DFT-r2SCAN predicts that tetragonal NbTaTl$_2$Zn$_4$ (P4/mmm) (2 + 2 superlattice) has a density of 11.47 g/cm^3, an average distance from each atom to its closest neighbor of 2.875 Å, an a of 4.122 Å, a unit cell dimension c of 16.09 Å, a mean interatomic distance between niobium and its 12 nearest neighbouring atoms of 2.894 Å and a mean interatomic distance between tantalum and its 12 nearest neighbouring atoms of 2.888 Å.